Simulation summary

* Cu6InGa in P-6m2, #187, neutral indium-on-copper antisite defect (In_Cu) (site 2 of 2), 24-atom host supercell, chemical potentials taken from the elemental phases: DFT (LDA) (remark: doubtful: it includes the strain energy of another functional's geometry) defect formation energy 0.50 eV
* Sr2N2Cl in C2/c, neutral N vacancy, 30-atom cell, from the pure elements: DFT-HSE06 (remark: doubtful: it includes the strain energy of another functional's geometry) defect formation energy 0.26 eV
* Ta3Si2 in P4/mbm, neutral Ta vacancy (6-fold site), 30-atom cell, Si-rich: DFT-PBEsol defect formation energy 1.00 eV
* ScVF6 in Fm-3m, #225, neutral scandium vacancy (Vac_Sc), 32-atom host supercell, chemical potentials taken from the elemental phases: DFT-r2SCAN (remark: doubtful: the run may have ended in a false, metastable or unconverged electronic or spin state) defect formation energy 9.04 eV
* Ta3Pd in Pm-3n, neutral Ta vacancy, 32-atom cell, Pd-rich: MACE-MPA-0 (machine-learned potential) defect formation energy 2.28 eV
* Sc2CoNiGa10 in P4/mmm, #123, neutral gallium-on-scandium antisite defect (Ga_Sc), 28-atom host supercell, chemical potentials taken from the elemental phases: DFT-r2SCAN defect formation energy 3.56 eV
* TiRuZn in I4mm, #107, neutral ruthenium vacancy (V_Ru), 27-atom host supercell, chemical potentials taken from the elemental phases: MACE-MPA-0 (machine-learned potential) defect formation energy 2.23 eV
* Rh3Pt5 in C2, #5, neutral platinum vacancy (V_Pt) (next to 8 Pt and 4 Rh), 32-atom cell, Rh-rich growth conditions: DFT-r2SCAN defect formation energy 0.99 eV
* MgCd3ZnTe5 in Cm, neutral Zn-on-Te antisite (next to 3 Cd and 1 Zn), 30-atom cell, from the pure elements: SCAN (remark: doubtful: it includes the strain energy of another functional's geometry) defect formation energy 3.42 eV
* Mg3Y3PtPd2 in P31m, neutral Y vacancy, 54-atom cell, from the pure elements: MACE-MPA-0 (machine-learned potential) defect formation energy 2.51 eV
* Ta2Pt9In in P4/mmm, #123, neutral platinum vacancy (V_Pt) (site 2 of 4), 24-atom host supercell, chemical potentials taken from the elemental phases: PET-OMat-S (machine-learned potential) defect formation energy 2.05 eV
* Pb3CdSn3Te7 in P1, neutral Te-on-Pb antisite (site 2 of 3), 28-atom cell, from the pure elements: PET-OMat-S (machine-learned potential) defect formation energy 1.30 eV
* HfPtGe in Pnma, #62, neutral hafnium-on-platinum antisite defect (Hf_Pt), 24-atom host supercell, chemical potentials taken from the elemental phases: rSCAN (remark: doubtful: it includes the strain energy of another functional's geometry) defect formation energy 1.88 eV
* BaSn2O3 in C2, #5, neutral barium vacancy (V_Ba) (4-fold site), 36-atom host supercell, chemical potentials taken from the elemental phases: DFT (LDA) (remark: doubtful: it includes the strain energy of another functional's geometry) defect formation energy 7.49 eV
* IrCu2Al3 in P4/mmm, #123, neutral copper vacancy (V_Cu), 24-atom host supercell, chemical potentials taken from the elemental phases: BLYP (remark: doubtful: it includes the strain energy of another functional's geometry) defect formation energy -0.46 eV
* Ti2Sn in I4/mmm, #139, neutral interstitial oxygen atom (O_i), 27-atom cell, Sn-rich growth conditions: DFT-HSE06 (remark: doubtful: it includes the strain energy of another functional's geometry) defect formation energy -4.63 eV